First-principles data

We ran DFT (r2SCAN) on tetragonal YHfPt6 (P4/mmm, tetragonal) and found that its B_0 is 214 GPa.
We ran r²SCAN with independent particles and HSE06's gap on monoclinic Sr5W3O14 (Cc, monoclinic) (gap: HSE06, wavelength: 532, thickness: 500) and found that its spread of the absorption onset energy E_onset between polarisations is 0.14 eV, its linear absorption coefficient at a wavelength of 532 nm is 0.00 per μm, its theoretical maximum solar cell efficiency for a film 500 nm thick is 0.0 %, its independent-particle electronic dielectric constant is 4.11 and its reciprocal dispersive power is 26.0.